## wurtzite AlN (P63mc), Mg on Al's site next to interstitial H, charge 0, Cs symmetry
HSE06 at r²SCAN's lattice results
H-N bond distance at the defect site: 1.030 Å
d(H···N) from the defect H to the closest acceptor it faces: 2.171 Å